Calculated properties

Q: What does SCAN give for AuTa (space group P4/mmm, #123) (at the lattice parameters of AuCu)?
A: The density of states within about 0.2 eV of the Fermi level is 0.533 states/eV per atom and the mean Fermi velocity is 7.336 10⁵ m/s.

Measurements on Si0.5Ge0.5 (alloy, amorphous) find an optical gap of 1.43 eV (film, hydrogenated a-Si,Ge:H, about 50 at.% Ge, magnetron sputtered, Tauc plot).
Task: estimate the HSE06 result for ordered Si0.5Ge0.5 (space group Pmma, #51) (biaxial ε∥ = -0.5%, (001) plane).
Answer: theoretical band gap 0.9 eV

Q: What does PBEsol give for PtCuAl2 (space group P2/m, #10) (remark: without LO-TO splitting)?
A: The highest zone-center phonon is 363 cm-1.

Task: estimate the SevenNet-0 (machine-learned potential) result for Hf3MoN4 (space group P-6m2, #187) (remark: without LO-TO splitting).
Answer: highest zone-center phonon 667 cm-1

Task: estimate the PBEsol result for ordered AlAs0.5Sb0.5 (space group P-4m2, #115).
Answer: hole mass (harmonic mean over directions) 0.185 m_e, shear modulus (Hill average) 33.17 GPa, Young's modulus (Hill average) 84.37 GPa, elastic constant C11 112.5 GPa and elastic constant C12 26.24 GPa

Q: What does PBEsol give for LaScO3 (space group P-6m2, #187) (P = 6 GPa)?
A: The change in volume is -4.673 %.

Q: What does r2SCAN+rVV10 give for Cs2Sb2Al2O7 (space group P-3m1, #164)?
A: The electron effective mass is 0.69 m_e.

Task: estimate the LDA result for CaMg2Sb2 (space group P-3m1) (-1% biaxial strain in the (0001) plane).
Answer: theoretical smallest direct gap 1.570 eV